Simulation summary

At the r²SCAN level, Ge6SnSi (Pm) shows a mixing energy relative to Ge3Si and Ge3Sn in the Pmn21 structure of 24.38 meV per atom.